1. monoclinic CuBi2S3Cl [Cm]: vdW-DF3-opt2 net spin moment 0.00 μ_B/atom
2. orthorhombic FeB2O3F2 [Cmc21]: r2SCAN+U net spin moment 0.00 μ_B/atom
3. InAl3Se6 [Pc]: r2SCAN meta-GGA net spin moment 0.00 μ_B/atom
4. Be3MoN3 [P63/mmc]: r2SCAN meta-GGA net spin moment 0.00 μ_B/atom